1. V<sub>6</sub>Cr<sub>3</sub>MoAl<sub>2</sub> (I4mm, no. 107): r²SCAN-L (remark: doubtful: it includes the strain energy of another functional's geometry) excess enthalpy over a mechanical mixture of P4/mmm V<sub>3</sub>Cr<sub>2</sub>Al and P4/mmm V<sub>3</sub>Mo<sub>2</sub>Al 16.17 meV per atom